Simulation summary

Formula  Space group  Case  Functional  Remark  Result
TiCdSeO₆  P312, No. 149  -  HLE16  -  calculated lowest direct bandgap 2.314 eV
In₂ScYN₄  R-3m, No. 166  -  LAK  -  calculated lowest direct bandgap 2.725 eV
Ca2La2O2S3  C2/m  -  LDA  -  calculated lowest direct bandgap 2.172 eV
Ca₃WO₆ (tricalcium tungstate)  C2/m, No. 12  under uniaxial strain of +3% in the [100] direction, other dimensions fixed  LDA  -  calculated lowest direct bandgap 3.029 eV
Mg2Ga3AlO8  R3m  -  AM05  -  calculated lowest direct bandgap 3.298 eV
GaZn₃ScO₆  R3m, No. 160  -  DSH  -  calculated lowest direct bandgap 4.738 eV
Hg₃BeTeS₃  R3m, No. 160  -  DD-r²SCANH  -  calculated lowest direct bandgap 1.356 eV
CdRb₄P₂  R-3m, No. 166  -  HSE06  -  calculated lowest direct bandgap 1.404 eV; orientationally averaged effective hole mass (harmonic average) 2.064 mₑ; polycrystalline shear modulus in the Voigt-Reuss-Hill approximation 7.18 GPa; VRH Young's modulus 18.58 GPa; stiffness matrix element C11 26.23 GPa; stiffness matrix element C12 9.68 GPa
CsTaO3  Pm-3m  -  HLE17  -  calculated lowest direct bandgap 2.080 eV
GaBNP  Pmc21  -2.4% uniaxial strain along [100]  GW (G₀W₀@r²SCAN)  -  calculated lowest direct bandgap 1.550 eV
WPbRaO₆  P312, No. 149  -  HISS  -  calculated lowest direct bandgap 3.217 eV
NaH₃N₃C₃O₃Cl  R3m, No. 160  (0001)-plane biaxial strain: -2.25%, cell clamped out of plane  evGW@r²SCAN  doubtful: the step to a band edge, which was taken from another method's bands, may not hold here  calculated lowest direct bandgap 9.542 eV